DFT (r2SCAN) gives KAg3CdC6N6 (space group P312) (+0.5% biaxial strain in the (0001) plane) a strain component in the direction normal to (0001) of -0.300 %. DFT (r2SCAN) gives TlCuO2 (space group P6_3/mmc) (+3% biaxial strain in the (0001) plane) a strain component in the direction normal to (0001) of -2.144 %. DFT (r2SCAN) gives PbTaNbV2O11 (space group R3m) (+2% biaxial strain in the (0001) plane) a strain component in the direction normal to (0001) of -1.677 %. DFT (r2SCAN) gives V5Ge3 (space group P6_3/mcm) (+3% biaxial strain in the (0001) plane) (remark: doubtful) a strain component in the direction normal to (0001) of -0.522 %. DFT-PBEsol gives CrMoCN (space group P3m1) (-1% biaxial strain in the (0001) plane) a strain component in the direction normal to (0001) of 0.490 %. DFT (r2SCAN) predicts that SnSeO (space group P3_1) (+1% biaxial strain in the (0001) plane) has a strain component in the direction normal to (0001) of -0.657 %. hybrid DFT (HSE06) predicts that 6H hexagonal perovskite Ba3SrTa2O9 (+0.8% biaxial strain in the (0001) plane) has a strain component in the direction normal to (0001) of -0.855 %. DFT-PBEsol gives Zn3PrBi2 (space group P-3m1) (+1.2% biaxial strain in the (0001) plane) a strain component in the direction normal to (0001) of -0.826 %. r2SCAN+D3(BJ) gives WTiS2Se2 (space group P-6m2) (+2.4% biaxial strain in the (0001) plane) a strain component in the direction normal to (0001) of -0.915 %. DFT (r2SCAN) predicts that Li3In2 (space group R-3m) (+0.5% biaxial strain in the (0001) plane) has a strain component in the direction normal to (0001) of -0.034 %. r2SCAN+D3(BJ) gives 1T-HfTe2 (space group P-3m1) (-1.2% biaxial strain in the (0001) plane) a strain component in the direction normal to (0001) of 0.622 %. r2SCAN+D3(BJ) gives NbSn2S2Se4 (space group P3m1) (-2.4% biaxial strain in the (0001) plane) a strain component in the direction normal to (0001) of 1.175 %. DFT (r2SCAN) predicts that SrLaPt2P2 (space group P-3m1) (+2% biaxial strain in the (0001) plane) has a strain component in the direction normal to (0001) of -1.376 %. DFT (r2SCAN) predicts that HfZr (space group P-6m2) (+2% biaxial strain in the (0001) plane) has a strain component in the direction normal to (0001) of -1.250 %. r2SCAN+rVV10 gives Ti2ZrSe2Te4 (space group P3m1) (+0.8% biaxial strain in the (0001) plane) a strain component in the direction normal to (0001) of -0.513 %. DFT (r2SCAN) gives Hf5Ge3 (space group P6_3/mcm) (-1% biaxial strain in the (0001) plane) a strain component in the direction normal to (0001) of 0.444 %.